Calculated properties

Task: estimate the DFT-r2SCAN result for the (001) surface of U2RuC2 (space group I4/mmm) (18.5 Å film) (remark: doubtful).
Answer: workfunction 3.40 eV